First-principles data

Formula, Symmetry, System, Method, Density of states within about 0.4 eV of the Fermi level [states/eV per atom]
monoclinic Pd₃Pt₅Si₂Ge₆, "Pm, no. 6", "Pd_Pt⁰ center (next to 5 Ge, 2 Pd, 2 Pt and 1 Si), 32-atom cell", HSE06, 0.226
monoclinic Ta₂W₃S₅Se₅, "Cm, no. 8", "Te_Se center (site 1 of 5), 1 in 15", rVV10, 0.285